Calculated properties

PET-OMat-S+D3(BJ) (machine-learned potential) predicts that manganese dioxide (space group P4₂nm) (+2% biaxial strain in the (001) plane) has an energy relative to the unstrained cell of 8.159 meV/atom and a mean in-plane stress, positive in tension of 6.551 GPa.
AM05 predicts that Pb₆SSe₅ (space group C2/m) has a calculated band gap of 0.42 eV.
DFT (PBE) predicts that CGe₂Si₂Sn (space group Imm2) (+0.8% uniaxial strain along [010]) has a density of states within about 0.2 eV of the Fermi level of 0.014 states/eV per atom, an energy relative to the unstrained cell of 0.632 meV/atom and a uniaxial stress, positive in tension of 1.281 GPa.
RPBE gives CdMn₂Te₃ (space group P-3m1) a calculated band gap of 0.00 eV.
DFT (PBEsol) gives Ir₂La₃ (space group R-3) a density of states within about 0.4 eV of the Fermi level of 0.794 states/eV per atom.
DFT (PBEsol) gives CdMnSe₂ (space group Cm) (+0.75% uniaxial strain along [001]) a lattice constant a of 7.185 Å, a lattice constant b of 4.195 Å, a lattice constant c of 7.294 Å, a density of 5.220 g/cm³, a mean distance to the nearest neighbour of 2.520 Å and a shortest distance from Cd to its first shell of neighbours of 2.615 Å.
DFT (r2SCAN) gives C₂GaNb (space group P6₃mc) a formation energy of 0.15 eV/atom.
DFT (PBEsol) predicts that Hf₂Pd (space group I4/mmm) (remark: doubtful: the cell isn't fully relaxed) has a density of states within about 0.2 eV of the Fermi level of 1.617 states/eV per atom and a mean Fermi velocity of 2.505 10⁵ m/s.
PBE0 predicts that InN₃Sc₂ (space group I4/mmm) has a calculated band gap of 2.36 eV.
DFT (PBEsol) predicts that ordered Sn₀.₅Ge₀.₅Se₀.₅Te₀.₅ (space group R3m) (-3% biaxial strain in the (0001) plane) has a volume of 25.6 Å³/atom.
DFT (PBEsol) gives cubic double perovskite barium zinc tungstate (+1.2% uniaxial strain along [110]) an energy relative to the unstrained cell of 0.899 meV/atom and a uniaxial stress, positive in tension of 1.966 GPa.
DFT (PBE) predicts that ordered Ta₀.₅Nb₀.₅Ni₃ (space group Pmm2) has a lattice constant a of 4.252 Å, a lattice constant b of 5.113 Å, a lattice constant c of 4.552 Å, a density of 10.51 g/cm³, a mean distance to the nearest neighbour of 2.535 Å and a shortest distance from Ta to its first shell of neighbours of 2.560 Å.
DFT (PBE) gives O₈PTaY₂ (space group Cm) (on the lattice of Ce2TaPO8) a mean distance to the nearest neighbour of 1.892 Å and a mean distance from the Y site to its first shell of neighbours of 2.428 Å.
DFT (PBE) gives a sheet of InGaSe2 a calculated smallest direct gap of 1.819 eV.
rVV10 gives Pb₃Se₂SnTe₂ (space group Pm) a mean distance from the Pb site to its 3 nearest neighbours of 3.145 Å.
DFT (r2SCAN) gives ordered Hf₀.₅Ti₀.₅O₂ (space group I-4m2) (+2% uniaxial strain along [001], other dimensions held) a calculated band gap of 2.73 eV. In the lab, Hf0.5Ti0.5O2 (orthorhombic, Pbcn) shows an optical gap of 3.42 eV (film, annealed, indirect allowed transition, XPS Hf:Ti 0.38:0.62, optical absorption).